Computed values

With HSE06 ΔSCF, we obtain for an added P atom (bonded to 3 O at 1.63 to 1.64 Å; 5.9 Å into the amorphous SiO2 from the interface) at a Si dangling bond (backed by three O) with P in place of the Si (charge 0; 5.9 Å into the amorphous SiO2 from the interface) in a stack of nitrided SiO2 on Si(001) (remark: atoms' shifts narrowly missed their lab check; one small model of the interface) a P 2p3/2 peak position in binding energy (zero at the Si VBM, one-point experimental calibration) of 132.98 eV.
Calculations on a P atom (bonded to 3 Cl, and to Ru of the surface) of intact adsorbed PCl3 on Ru(0001) with 1 ML of H in fcc sites (adsorption density 0.99 nm⁻²) with PBEsol ΔSCF on r²SCAN+rVV10 geometries (remark: its lab check passed, but had no case like this) yield a binding energy of the P 2p3/2 photoemission line (zero at the Fermi level, calibrated using one measured line) of 132.26 eV.
Calculations on a P atom (in ClP; bonded to Cl, and to 2 O of the surface) of the adsorbed product of the step O-H* + O-PCl2* → (O)2PCl* + HCl (earlier: PCl3 binds at O-H and loses Cl as HCl) on amorphous SiO2 with 4.1 OH groups/nm² (adsorption density 0.69 nm⁻²) with HSE06 ΔSCF on r²SCAN+rVV10 geometries (remark: its lab check passed, but had no case like this; one small patch, and a learned potential made the glass; the surface is metastable, as it has a lower form; the product may have lower forms) yield a binding energy Eb of the phosphorus 2p3/2 level with respect to the vacuum level of the surface without adsorbates (calibrated to one measured line) of 139.47 eV.
Calculations on a surface P atom (bonded to 3 In, and to Si of the adsorbate; 0.4 Å below the adsorbate-free surface's top heavy atom) beside reacted SiH2Cl2 (split into ClH2Si (on P) and Cl (on In)) on bare InP(110) (coverage 0.68 per nm²) with HSE06 ΔSCF on r²SCAN+rVV10 geometries (remark: its lab check passed, but had no case like this; other products may be lower) yield a binding energy Eb of the phosphorus 2p3/2 level with respect to the vacuum level of the surface without adsorbates (calibrated to one measured line) of 133.97 eV and a phosphorus 2p3/2 core-electron binding energy shift (ΔCEBE) from the same level in the substrate of 0.63 eV.
With r²SCAN ΔSCF on r²SCAN+rVV10 geometries, we obtain for a P atom (bonded to 2 Si and 2 Ti of the surface) of reacted PCl3 (split into P (on Si and Ti) and 3 × Cl (on Ti)) on bare (001) surface of C54-TiSi2 (adsorption density 0.64 nm⁻²) (remark: its lab check passed, but had no case like this; the thin slab distorts; the surface is metastable, as it has a lower form; other products may be lower) a binding energy of the P 2p3/2 photoemission line (zero at the Fermi level, calibrated using one measured line) of 128.42 eV.